Computed values

Within HSE06 hybrid DFT, the B_N-C_N associate in hexagonal BN (at the measured lattice, charge 0, spin 1/2, about C1 symmetry, nucleus: B with 2 N at 1.42 Å and 1 B at 1.60 Å, 1.6 Å from the atom with the most spin) (remark: in a test radical the isotropic part was over 25% off the all-electron value) is found to have a smallest-magnitude principal value of the ¹¹B hyperfine tensor of 0.01 MHz, a ¹¹B principal hyperfine component A2 (intermediate in magnitude) of -1.97 MHz, a ¹¹B hyperfine tensor eigenvalue of largest magnitude of 16.6 MHz and a part of the ¹¹B hyperfine constant a_iso due to core-electron spin polarization of -3.64 MHz.